AgAuSr [P-6m2] was studied in MACE-MPA-0 (machine-learned potential), where its stiffness matrix element C44 equals 16.49 GPa, its isotropic Poisson ratio (VRH) equals 0.339, its aggregate compressional wave velocity VP equals 2.664 km s⁻¹, its speed of sound (shear waves, polycrystal) equals 1.315 km s⁻¹ and its θD^el equals 146.3 K.

Within r²SCAN, a Sn2Au2CuAg(110) slab [Cmme] (film thickness 5.3 Å) is found to have a mean nearest-neighbour distance of 2.659 Å, a distance between the top and bottom atomic planes of the slab of 3.095 Å and a shortest interatomic distance of 2.528 Å.

an Al4Pt4Ba(001) slab [I4/m] (film thickness 9.2 Å) was studied in r²SCAN, where its calculated band-gap energy equals 0.00 eV.

The point defect Ge(O) (site 1 of 2) in trirutile VTa2O6 (sublattice concentration 1/24) was studied in PBEsol+DMFT (remark: not the ground state), where its maximum dynamically screened moment of a d shell in the paramagnetic state equals 2.978 μ_B and its maximum short-time (τ = 0) d-shell moment equals 3.137 μ_B.

SrAg4Zn [P-6m2] was studied in MACE-MPA-0 (machine-learned potential), where its volume per atom equals 22.1 Å³/atom.

Within BEEF-vdW, Hf substituting for Zr in ZrIrPtZn [I-4m2] (1 in 8) is found to have a ΔE_sub of -0.15 eV.

The (010) surface of K2LiInAs2 [Cmce] (7.8 Å film) was studied in HSE06, where its calculated band-gap energy equals 1.01 eV.

The point defect Bi(S) (q = 0) in BiAuOS [Cmme] (32-atom host supercell) was studied in r²SCAN, where its D(E) averaged from about 0.4 eV below to about 0.4 eV above EF equals 0.158 states/eV per atom.

RbCl2 [I4/mmm] was studied in PBEsol, where its stiffness matrix element C11 equals 19.36 GPa, its stiffness matrix element C12 equals 9.32 GPa, its stiffness matrix element C13 equals -4.21 GPa, its stiffness matrix element C33 equals 33.90 GPa and its stiffness matrix element C44 equals -1.36 GPa.

Within r²SCAN, the point defect Ge(Cd) (q = 0) in copper cadmium germanium selenide [Pc] (32-atom supercell, elemental reference states) is found to have a defect formation energy of 1.86 eV.

Within HSE06, AlCr2V3 [P4/mmm] is found to have a volume per atom of 12.7 Å³/atom.

The point defect Va(Zr) (q = 0) in ZrYSb [I4/mmm] (30-atom supercell, elemental reference states) was studied in r²SCAN, where its defect formation energy equals 1.30 eV.

a FeYF6(001) slab [Fm-3m] (film thickness 12.3 Å) was studied in HISS, where its calculated band-gap energy equals 5.27 eV.

A neutral As interstitial in AgNi2AsO6 [R3] (40-atom cell) was studied in r²SCAN (remark: doubtful: two programs disagree under PBEsol), where its total magnetic moment per cell equals 13 μ_B.

The (0001) surface of RbMo3Se3 [P63/m] (8.9 Å film) was studied in r²SCAN, where its VBM depth below vacuum equals 4.51 eV.

SnNbTe3Se [Pm] was studied in r²SCAN+D3(BJ), where its volume per atom equals 29.3 Å³/atom.

Within optB88-vdW, the (11-20) surface of TlAsTe2 [R3m] (4.2 Å film) is found to have a VBM depth below vacuum of 4.88 eV.

InIr2Hf [I4/mmm] was studied in PBEsol, where its D(E) averaged from about 0.4 eV below to about 0.4 eV above EF equals 0.227 states/eV per atom.

Within HSE06, a PdPt2Ti2(100) slab [P4/mbm] (film thickness 10.9 Å) is found to have an E_vac − EF of 4.29 eV.

The point defect H(i) (q = 0) in BiSnAg4 [F-43m] (24-atom supercell, elemental reference states) was studied in PET-MAD-S 1.6 (machine-learned potential), where its defect formation energy equals 0.39 eV.

a Cr2Ti2C3(10-11) slab [R-3m] (film thickness 10.1 Å) was studied in PBEsol, where its D(E) averaged from about 0.2 eV below to about 0.2 eV above EF equals 0.738 states/eV per atom, its spin polarization around the Fermi energy equals 0.73 % and its highest spin moment of any atom equals 0.694 μ_B.

The point defect Va(W) (q = 0) in PtCo2W [I-4m2] (36-atom host supercell) was studied in PBEsol, where its D(E) averaged from about 0.4 eV below to about 0.4 eV above EF equals 0.967 states/eV per atom, its spin polarization around the Fermi energy equals -35.45 %, its total magnetic moment per cell equals 15.48 μ_B and its highest spin moment of any atom equals 1.218 μ_B.

Within PBEsol, the (11-20) surface of Au3Cu [R-3m] (8.5 Å film) is found to have an E_surf of 1.33 J/m2.

a diindium tritelluride(10-11) slab [R-3c] (film thickness 9.2 Å) was studied in r²SCAN, where its VBM depth below vacuum equals 5.61 eV.

Within HSE06, a potassium tetrahydroborate(100) slab [P4_2/nmc] (film thickness 9.3 Å) is found to have a distance between the top and bottom atomic planes of the slab of 8.874 Å and a shortest interatomic distance of 1.221 Å.

Within HSE06, a SnPdAu2(100) slab [I-4m2] (film thickness 4.1 Å) (remark: doubtful) is found to have an E_vac − EF of 4.55 eV.

Within WC, Al2PdPt8 [C2/m] is found to have a D(E) averaged from about 0.4 eV below to about 0.4 eV above EF of 0.727 states/eV per atom.

Within rMS-RPBEl, B2 MnNi is found to have a magnetic moment per atom of 2.38 Bohr magnetons per atom.

B3N2P [I-4m2] was studied in PBEsol, where its lowest zone-centre optic mode frequency (negative when imaginary) equals 348.5 cm⁻¹.

The point defect O(C) (site 2 of 8) in ordered Ta0.5Nb0.5C [R3m] (12.5% O-doped) was studied in LAK, where its D(E) averaged from about 0.4 eV below to about 0.4 eV above EF equals 0.340 states/eV per atom.

Within r²SCAN, FeSr4SbO8 [Cmmm] (remark: not the ground state) is found to have a highest spin moment of any atom of 4.032 μ_B.

Within rVV10, a sheet of WOF3 [Cmcm] (2 layers) is found to have a cleavage energy Ecl of 0.42 J/m2.